Compound & Case & Functional & γ_surf [J/m^2] \\
\hline
Ni3Sn-type La₃Al (0001) surface & thickness t = 8.1 Å & r2SCAN+SOC & 0.87 \\